Compound, Space group, Theory, Single-crystal elastic constant C46 [GPa]
Mo8Ta3, C2/m, r2SCAN, -27.3